Calculated properties

Crystal; Space group; System; Functional; Result
low quartz (SiO2); -; (Ga_{Si} + Cu_{i}) complex, charge 0, atom: Ga with 4 O at 1.77 to 1.87 Å, part of the defect; r²SCAN; ground-state Bader charge of Ga 2.00 e
monoclinic HfO2; P21/c; Ba on Hf's site next to W on Hf's site, charge -2, spin 1, about C1 symmetry; HSE06; "total spin population on the Ba atoms 0.00 electrons; total spin population on the Hf atoms 0.08 electrons; total spin population on the O atoms 0.45 electrons; total spin population on the W atoms 1.47 electrons"